Calculated properties

At the HSE06 hybrid DFT level, a Ru interstitial (Ru_i) in Si2CN4 (space group Aea2, no. 41) shows a distance from the Ru atom to its nearest neighbour, N (charge +3) of 2.06 Å, a distance from the Ru atom to its nearest neighbour, N (charge +2) of 2.12 Å, a distance from the Ru atom to its nearest neighbour, N (charge +1) of 2.17 Å, a distance from the Ru atom to its nearest neighbour, N (charge 0) of 2.07 Å, a distance from the Ru atom to its nearest neighbour, C (charge -1) of 1.96 Å and a distance from the Ru atom to its nearest neighbour, C (charge -2) of 1.90 Å.